crystal & system & functional & remark & log10 of net reaction events per site per second at 150 °C, disregarding competing reactions & log10 of net reaction events per site per second at 250 °C, disregarding competing reactions & log10 of net reaction events per site per second at 350 °C, disregarding competing reactions & log10 of net reaction events per site per second at 450 °C, disregarding competing reactions \\
\hline
amorphous SiO2 with 4.1 OH per nm² & reaction O-H* + HfI4 → O-HfI3* + HI, 1.45 nm² cell, gas at 10 Pa & transition-state theory on ωB97M-V//r²SCAN+rVV10 & r2SCAN+rVV10 missed its lab check on sticking probabilities; one patch of a glass that a learned potential made; the adsorbed and transition states count from slightly different forms of the surface; the slab has a lower form & 4.0 & 3.9 & 3.9 & 3.9 \\